DFT results

With r2SCAN, we obtain for an O atom (bonded to 1 In, 1 Ga and 1 Zn; 3.44 Å from the defect) at an O vacancy holding one H (charge +1; as H on metal; the missing O was bonded to 1 Ga and 2 Zn; nearest metals Ga at 1.7 Å, Zn at 1.8 Å, Zn at 2.4 Å, Zn at 3.3 Å and Zn at 3.4 Å) in amorphous InGaZnO4 of low density (5.53 g/cm³) (remark: such values missed their lab check; a learned potential made the glass) a quadrupole coupling C_Q of ¹⁷O of 5.69 MHz and a field-gradient asymmetry η of 0.22.
With ωB97M-V//ωB97X-D3(BJ), we obtain for the MnI(CO)2 + CO⁺ product channel in the gas-phase dissociation of MnI(CO)3⁺ (remark: not checked against measurements; far from the other functionals) a dissociation energy at 0 K of 8.01 eV.
With r2SCAN, we obtain for RuAl (ruthenium aluminide) [Pm-3m] (compressive loading in the [110] direction, uniaxial stress state) (remark: run without spin, though a magnetic state lies lower at the highest stress; past the first instability in r2SCAN) a lowest phonon frequency (over a small supercell's wavevectors without the translations, negative if imaginary, at 12% compressive strain) of -2.66 THz.
Calculations on interstitial As in zinc-blende BP [F-43m] with DD-RSH-CAM yield a distance from the As atom to its nearest neighbour, B (charge +1) of 1.91 Å, a distance from the As atom to its nearest neighbour, B (charge 0) of 1.91 Å and a distance from the As atom to its nearest neighbour, B (charge -1) of 1.92 Å.
With PBEsol on r²SCAN+rVV10 geometries, we obtain for a shorted capacitor of polar (Pca21) Hf0.5Zr0.5O2 (001) between Mo(110) electrodes (8 cation planes thick, ordered alloy, bcc Mo strained to fit the film, abrupt single-domain model, polarization counted from cubic fluorite, with 1/2 F added for each outermost cation at its top interface, polarized away from the top interface) (remark: the same calculation in HSE06 missed its lab check) an electron barrier (interface that the polarization points away from) of 1.18 eV, an electron barrier (interface that the polarization points toward) of 1.29 eV, a hole barrier (interface that the polarization points away from) of 2.85 eV and a hole barrier (interface that the polarization points toward) of 2.74 eV.
With r²SCAN+rVV10//rev-vdW-DF2, we obtain for the reaction Ni(acac)2(g) + 2 SiH3Cl(g) → NiSi2(s) + 2 CH3C(O)CHCCH2(g) + H2(g) + 2 HCl(g) + 2 H2O(g) (acac: acetylacetonate) (remark: this method missed its lab check, putting depositions too far uphill) an electronic reaction energy of 3.96 eV, a reaction free energy with each gas at 1 bar (200 °C) of 0.81 eV, a reaction free energy with each gas at 1 bar (300 °C) of 0.19 eV and a reaction free energy with each gas at 1 bar (400 °C) of -0.42 eV.
Calculations on an unsupported (110) nanosheet comprising 8 cationic layers of m-HfO2 (P21/c) (double-sided HCl adsorption, 1 per side per 38 Å² cell) with r²SCAN+rVV10 (remark: not checked against measurements; sensitive to the arrangement of H; the k-mesh can miss a band edge) yield an electron affinity (from the bulk band edge, mean of both faces) of 3.63 eV.
With a collision-limit estimate on ωB97M(2)//PBE0-D3(BJ), we obtain for the gas-phase reaction ZrCl3(dmae) → ZrCl3 + dmae (dmae: 2-dimethylaminoethoxo) (remark: not checked against measurements) a log10 of an upper bound on the high-pressure rate constant in s⁻¹ (200 °C) of -40.5, a log10 of an upper bound on the high-pressure rate constant in s⁻¹ (300 °C) of -29.9 and a log10 of an upper bound on the high-pressure rate constant in s⁻¹ (400 °C) of -22.4.
With r²SCAN+rVV10, we obtain for the etch step (*O)3SiF + NH3(g) → (*O)2SiF(NH2) + *OH (NH3 breaking the Si-O back bond) on α-cristobalite SiO2(101) at a single-silanol coverage of 4.9 groups/nm² (1.63 nm² slab model) a length of the new Si-N bond in the product of 1.70 Å and a length of the new O-H bond in the product of 0.99 Å.
With B2GP-PLYP-D3(BJ)//ωB97X-D3(BJ), we obtain for the reaction FeBr2(g) → FeBr(g) + Br(g) (remark: not checked against measurements; a ground state's spin is unsure) a bond dissociation energy at 0 K of 4.02 eV.
Calculations on the gas-phase dissociation ZnCl2(OH2)⁺ → ZnCl2⁺ + H2O with ωB97M-V//ωB97X-D3(BJ) (remark: not checked against measurements) yield a dissociation energy at 0 K of 1.88 eV.
With r²SCAN ΔSCF on r²SCAN+rVV10 geometries, we obtain for a surface Al atom (bonded to 3 O, and to O of the adsorbate; 0.4 Å above the adsorbate-free surface's top heavy atom) beside reacted HCOOH (split into CHO2 (on Al) and H (on O)) on clean (0001)-oriented α-Al2O3 surface (coverage 0.73 × 10¹⁴ cm⁻²) (remark: other products may be lower) a core-level Al 2p3/2 binding-energy shift (relative to the substrate's own line) of -0.60 eV, an initial-state part of the Al 2p3/2 shift (relative to the substrate's own line) of -1.07 eV and a final-state (screening) part of the Al 2p3/2 shift (relative to the substrate's own line) of 0.47 eV.
With PBE0-D3(BJ)/SMD//B3LYP-D4, we obtain for the oxidation of the Si–Si bond in the silicon cluster model Si(SiH3)(OH)2–SiH3 by aqueous peracetic acid (1 M etchant, +3 explicit H2O, multi-step oxidation) (remark: this method missed its lab check; the change with temperature is unreliable) a log10 of the Eyring rate per bond in s⁻¹ (80 °C, 1 mol/L of etchant) of 0.9.
Calculations on the reaction Si-H* + Ru(tmm)(CO)3 → Si-Ru(CO)3(tmm·H)* (Ru(tmm)(CO)3 = tricarbonyl(trimethylenemethane)ruthenium) on Si(100)-(2×1), with one H on each dimer atom (1.18 nm² cell, gas at 10 Pa) with transition-state theory on rev-vdW-DF2//r²SCAN+rVV10 (remark: this method missed its lab check on sticking probabilities; from a constrained structure, not a true saddle; the product can fall back, so it assumes a further step that takes 1 s; with estimated vibrations) yield a log10 of the net rate per site in s⁻¹, ignoring competing reactions (150 °C) of -13.4, a log10 of the net rate per site in s⁻¹, ignoring competing reactions (250 °C) of -10.7, a log10 of the net rate per site in s⁻¹, ignoring competing reactions (350 °C) of -10.0 and a log10 of the net rate per site in s⁻¹, ignoring competing reactions (450 °C) of -10.4.
With r2SCAN, we obtain for Cl_i in a-In-Ga-Zn-O (In:Ga:Zn = 1:1:2) (charge -1, as a chloride ion, with Cl bonded to Zn at 2.29 Å, Zn at 2.46 Å) (remark: a learned potential made the glass) a highest harmonic wavenumber of the defect's atoms, with the host held of 295 cm-1 and a Bader charge of that Cl of -0.68 e.
With ωB97X-D3(BJ), we obtain for gaseous SeH(NHMe) (name: hydrido(methylamido)selenium) a zero-point energy of 1.712 eV, a lowest harmonic wavenumber of 228 cm-1 and a highest harmonic wavenumber of 3593 cm-1.
With r²SCAN ΔSCF on r²SCAN+rVV10 geometries, we obtain for a Cl atom (bonded to S; one of 2 alike) of gaseous sulfuryl chloride (SO2Cl2) (gas phase, single molecule) a core-level Cl 2p3/2 binding energy (from the vacuum level, calibrated to one measured line) of 207.33 eV, a core-level Cl 2p3/2 binding-energy shift (relative to Cl bonded to H in gaseous HCl) of -0.06 eV, an initial-state part of the Cl 2p3/2 shift (relative to Cl bonded to H in gaseous HCl) of 1.27 eV and a final-state (screening) part of the Cl 2p3/2 shift (relative to Cl bonded to H in gaseous HCl) of -1.33 eV.
Calculations on gaseous Si(CF3)Cl2 (name: dichloro(trifluoromethyl)silicon) with ωB97M-V//ωB97X-D3(BJ) yield a Si 3p share of the orbital emptied by vertical ionization of 40 %, a Cl 3p share of the orbital emptied by vertical ionization of 25 %, a Si 3s share of the orbital emptied by vertical ionization of 20 %, a F 2p share of the orbital emptied by vertical ionization of 4 %, a share of the orbital emptied by vertical ionization that lies outside the free atoms' occupied shells of 6 % and a root-mean-square radius of the orbital emptied by vertical ionization of 1.8 Å.
With RPBE, we obtain for Cu5 cluster on Mo(110) (adsorption only, no surface reaction) (remark: the same calculation in r2SCAN+rVV10 missed its lab check) an energy of the heaped or upright form less the flat-lying form of 0.86 eV.
Calculations on a C atom (bonded to 3 H and N; one of 4 alike) of intact adsorbed Zr(NEtMe)4 on clean MgO(100) surface (coverage 0.71 × 10¹⁴ cm⁻²) with HSE06 ΔSCF on r²SCAN+rVV10 geometries (remark: not checked against measurements) yield a core-level C 1s binding-energy shift (relative to C bonded to 3 H and N in gaseous Zr(NEtMe)4) of -0.85 eV.
With r²SCAN+rVV10 on rescaled rev-vdW-DF2 geometries, we obtain for a substitutional W atom in the top layer of Pt(111) (remark: the same calculation in rev-vdW-DF2 missed its lab check on pure metals) a substitution energy (W taken from solid W, Pt returned to solid Pt) of -0.82 eV.
Calculations on the gas-phase reaction AlCpCl2 → AlCpCl + Cl with CCSD(T)//PBE0-D3(BJ) (remark: not checked against measurements) yield a bond dissociation enthalpy at 298 K of 468.3 kJ/mol.
With optB88-vdW//rev-vdW-DF2, we obtain for an adlayer of dmbd on Ru(0001) (1.02 nm² cell, dmbd: 2,3-dimethylbutadiene) (remark: not checked against measurements) a mean adsorption energy per adsorbate (negative if bound) (1.0 per nm²) of -2.28 eV, a mean adsorption energy per adsorbate (negative if bound) (2.0 per nm²) of -2.08 eV and a mean adsorption energy per adsorbate (negative if bound) (2.9 per nm²) of -1.76 eV.
Calculations on interstitial Mg in h-BN [P63/mmc] (with the pure elements as reservoirs) with HSE06 (remark: a lower state may be missing; not checked against measurements) yield a formation energy with Fermi level in mid gap of 3.02 eV, a most stable charge with Fermi level in mid gap of 2 e, a formation energy with Fermi level at valence band top (charge +2) of -2.49 eV, a formation energy with Fermi level at valence band top (charge +1) of 1.39 eV and a formation energy with Fermi level at valence band top (charge 0) of 5.79 eV.